Simulation summary

Within r2SCAN, the (130) facet of Au5Zn [#65] is found to have a work function of 4.87 eV.

YICl2 [#63] was studied in HSE06, where its calculated E_g^dir equals 3.57 eV and its calculated band gap in the presence of spin-orbit coupling equals 3.18 eV.

Zr3NbO [Pm-3m] was studied in r2SCAN, where its heat of formation equals -1.12 eV atom⁻¹.

ZnBeS2 [Pmc21] was studied in r2SCAN, where its ε_elec from r2SCAN equals 5.21.

Ba3Sc2O6 [I4/mmm] was studied in HSE06, where its calculated E_g^dir equals 3.42 eV and its calculated band gap in the presence of spin-orbit coupling equals 3.42 eV.

In2SiO5 [P-1] was studied in r2SCAN, where its net magnetization equals 0.00 μB/atom.

La5Y3O12 [#199] was studied in HSE06, where its calculated E_gap equals 5.15 eV.

Ga2TaSbO8 [#15] was studied in r2SCAN, where its heat of formation equals -2.22 eV atom⁻¹.

Within r2SCAN, the (111) surface of chalcopyrite ZnSnN2 [I-42d] (remark: may be polar) is found to have a γ_surf of 1.67 J/m².

Within HSE06, La2MgO4 [#139] is found to have a calculated E_gap of 4.21 eV.

Within r2SCAN, CrVS3 [#11] is found to have a D_calc of 3.79 g cm⁻³, a formation energy ΔE_cp relative to the most competing phases of 11 meV atom⁻¹ and a cohesive energy (E_coh) of 4.53 eV atom⁻¹.

PbSiC2 [#156] was studied in r2SCAN, where its D_calc equals 7.65 g cm⁻³, its formation energy ΔE_cp relative to the most competing phases equals 986 meV atom⁻¹ and its cohesive energy (E_coh) equals 4.84 eV atom⁻¹.

Within r2SCAN, Ni2Fe3Te4 [#12] (remark: the magnetic order is undecided) is found to have a largest atom-resolved magnetic moment of 3.04 Bohr magnetons, a μ_0M of 0.00 T, an unsigned degree of spin polarisation at E_F of 0.00 % and a ferromagnetic stabilization energy relative to the lowest competing magnetic order of -3 meV per magnetic atom.

Within r2SCAN, PdPtCdPb [Cmcm] is found to have a volume per atom of 19.4 Å3/atom.

Ga2O3 [Ia-3] was studied in the study of doping limits (r²SCAN, against HSE06's band edges), where its p-type Fermi-level pinning energy above the valence-band maximum equals 1.42 eV and its n-type Fermi-level limit below E_C equals -0.66 eV.

Within r²SCAN+rVV10, K3LiMgAlSbAs2 [#72] is found to have a heat of formation of -0.76 eV atom⁻¹.

Within r2SCAN, BaLaPd4GeSi3 [#129] is found to have a volume per atom of 20.1 Å3/atom.

Ni3GeN [#221] was studied in r2SCAN, where its D_calc equals 8.07 g cm⁻³, its formation energy ΔE_cp relative to the most competing phases equals 216 meV atom⁻¹, its cohesive energy (E_coh) equals 4.51 eV atom⁻¹ and its DOS at E_F equals 0.85 per eV per atom.

The (212) facet of Ni2Cu2Zn3Ge [#59] was studied in r2SCAN (remark: on (212), next to Cu, Ni and Zn), where its dissociative chemisorption energy of H2 with fragments on neighbouring sites at the r²SCAN level equals -0.81 eV.

The (01-11) facet of ReAu5Bi3Sb3As6 [#147] was studied in r2SCAN, where its γ_surf equals 0.45 J/m².

VIr4Zn3 [#59] was studied in r2SCAN, where its rigidity modulus equals 101 GPa and its Young's modulus E equals 266 GPa.

Within r2SCAN, CdSnO2(OH)2 [Cm] is found to have a D_calc of 5.53 g cm⁻³, a formation energy ΔE_cp relative to the most competing phases of 51 meV atom⁻¹ and a cohesive energy (E_coh) of 3.92 eV atom⁻¹.

Mg2CdS3 [#156] was studied in r2SCAN, where its heat of formation equals -1.35 eV atom⁻¹.

Ag2CdSiS4 [#7] was studied in r2SCAN, where its incompressibility equals 60 GPa.

Cu2MnN2 [#166] was studied in r2SCAN, where its heat of formation equals 0.12 eV atom⁻¹.

Within HSE06, Sr2BeSiF2 [#194] is found to have a calculated E_gap of 1.01 eV.

Within HSE06+D3, Cs4K3NaW4S16 [#1] is found to have a calculated E_g^dir of 2.65 eV, a calculated band gap in the presence of spin-orbit coupling of 2.64 eV, a D_calc of 4.00 g cm⁻³ and a formation energy ΔE_cp relative to the most competing phases of 21 meV atom⁻¹.

NiAl6TiO12 [R3] was studied in r2SCAN, where its incompressibility equals 247 GPa.

The (112) facet of scheelite-type lead tungstate [#88] was studied in r2SCAN, where its γ_surf equals 0.39 J/m².

benitoite-type BaTiSi3O9 was studied in r2SCAN, where its net magnetization equals 0.00 μB/atom.

Sr3Nb4Zn10 [P-6m2] was studied in r²SCAN+rVV10 (remark: the magnetic order is undecided), where its net magnetization equals 0.03 μB/atom.

Within r²SCAN+rVV10, DyMoO4Br [#2] is found to have an incompressibility of 60 GPa.